When AsMn (P63/mmc) is measured, the density is 6.18 g/cm³. Calculations on α-AsMn with r²SCAN yield a density of 6.21 g/cm3, a ΔE vs. competing phases of -66 meV atom⁻¹, an atomisation energy per atom of 3.50 eV atom⁻¹ and a DOS at the Fermi level of 0.40 per eV per atom.
With r²SCAN, we obtain for C15 HfFe2 (space group Fd-3m) a density of 11.16 g/cm3, a ΔE vs. competing phases of -111 meV atom⁻¹, an atomisation energy per atom of 5.52 eV atom⁻¹ and a DOS at the Fermi level of 0.47 per eV per atom.
Calculations on Ag2BiPd5 (space group I4/mmm) with r²SCAN yield a density of 11.91 g/cm3, a ΔE vs. competing phases of -7 meV atom⁻¹ and a DOS at the Fermi level of 0.43 per eV per atom.
Calculations on MoO6Sc2 (space group P321) with r²SCAN yield a density of 4.47 g/cm3, a ΔE vs. competing phases of 34 meV atom⁻¹ and an atomisation energy per atom of 6.49 eV atom⁻¹.
Experimentally, BaFeF4 (Cmc21) has a density of 4.74 g/cm³. With r²SCAN, we obtain for BaFeF4 (space group Cmc21) a density of 4.93 g/cm3, a ΔE vs. competing phases of 25 meV atom⁻¹ and an atomisation energy per atom of 4.99 eV atom⁻¹.
With r2SCAN+rVV10, we obtain for Cs6I4S (space group R-3c) a density of 3.91 g/cm3, a ΔE vs. competing phases of 40 meV atom⁻¹ and an atomisation energy per atom of 2.85 eV atom⁻¹.
Calculations on ClDyO3Ti (space group C2/m) with r²SCAN yield a density of 5.47 g/cm3 and a ΔE vs. competing phases of -21 meV atom⁻¹.
In the lab, CuAlTe2 (I-42d) shows a density of 5.47 g/cm³ (chalcopyrite, 298 K). With r²SCAN, we obtain for CuAlTe2 (space group I-42d) a density of 5.24 g/cm3, a ΔE vs. competing phases of -35 meV atom⁻¹ and an atomisation energy per atom of 3.43 eV atom⁻¹.
With r2SCAN+rVV10, we obtain for BRuZn (space group Fddd) a density of 8.10 g/cm3, a ΔE vs. competing phases of 163 meV atom⁻¹, an atomisation energy per atom of 5.01 eV atom⁻¹ and a DOS at the Fermi level of 0.25 per eV per atom.
Calculations on Ag16Ca7InTe16 (space group P-3m1) with HSEsol yield a density of 6.50 g/cm3 and a ΔE vs. competing phases of 18 meV atom⁻¹.
Calculations on CuC2H4SI (space group P-1) with r2SCAN+rVV10 yield a density of 3.35 g/cm3, a ΔE vs. competing phases of 54 meV atom⁻¹ and an atomisation energy per atom of 3.87 eV atom⁻¹.
Calculations on Hf3Ni4Ge4 (space group Immm) with LDA yield a density of 11.38 g/cm3, a ΔE vs. competing phases of -10 meV atom⁻¹ and a DOS at the Fermi level of 0.29 per eV per atom.
Calculations on Tm2MnGe4O12 (space group Cmme) with r2SCAN+U yield a density of 6.07 g/cm3 and a ΔE vs. competing phases of 11 meV atom⁻¹.
As measured, NTa2 (P63/mmc) has a density of 15.6 g/cm³ (300 K, bulk material) and a cohesive energy of 7.98 eV per atom (atomization enthalpy at 298 K, thermochemical cycle). Calculations on hexagonal NTa2 (space group P-31m) with r²SCAN yield a density of 15.67 g/cm3, an atomisation energy per atom of 7.94 eV atom⁻¹ and a DOS at the Fermi level of 0.293 per eV per atom.
In experiments on P4S5 (P21), the density is 2.17 g/cm³ (α, 298 K, monoclinic). With r2SCAN+rVV10, we obtain for P4S5 (space group P21) a density of 2.20 g/cm3, a ΔE vs. competing phases of 8 meV atom⁻¹ and an atomisation energy per atom of 3.48 eV atom⁻¹.
With r2SCAN+D4, we obtain for GeAs2Se4 (space group R-3m) a density of 5.61 g/cm3 and a ΔE vs. competing phases of 84 meV atom⁻¹.
Calculations on AgAlHg2Te4 (space group I-42m) with r2SCAN+rVV10 yield a density of 6.69 g/cm3, a ΔE vs. competing phases of 2 meV atom⁻¹ and an atomisation energy per atom of 2.56 eV atom⁻¹.
With r2SCAN+U+rVV10, we obtain for schafarzikite-type NiO4Sb2 a density of 5.86 g/cm3 and a ΔE vs. competing phases of -24 meV atom⁻¹.
Calculations on MoO6V3 (space group R3) with r2SCAN+U yield a density of 5.40 g/cm3 and a ΔE vs. competing phases of 14 meV atom⁻¹.
Calculations on PtY3 (space group Pnma) with r²SCAN yield a density of 6.84 g/cm3, a ΔE vs. competing phases of -7 meV atom⁻¹, an atomisation energy per atom of 5.27 eV atom⁻¹ and a DOS at the Fermi level of 0.97 per eV per atom.
With r2SCAN+rVV10, we obtain for BeHgSe2 (space group I-42d) a density of 6.92 g/cm3, a ΔE vs. competing phases of 31 meV atom⁻¹ and an atomisation energy per atom of 3.08 eV atom⁻¹.
Calculations on InAl2P3 (space group Cc) with r2SCAN+rVV10 yield a density of 3.30 g/cm3, a ΔE vs. competing phases of 3 meV atom⁻¹ and an atomisation energy per atom of 4.06 eV atom⁻¹.
With r2SCAN+rVV10, we obtain for ZrHg (space group P4/mmm) a density of 11.51 g/cm3, a ΔE vs. competing phases of -53 meV atom⁻¹ and a DOS at the Fermi level of 0.54 per eV per atom.
Calculations on Pr2Si4Tb3 (space group P2_1/c) with r²SCAN yield a density of 6.52 g/cm3, a ΔE vs. competing phases of -25 meV atom⁻¹ and a DOS at the Fermi level of 0.67 per eV per atom.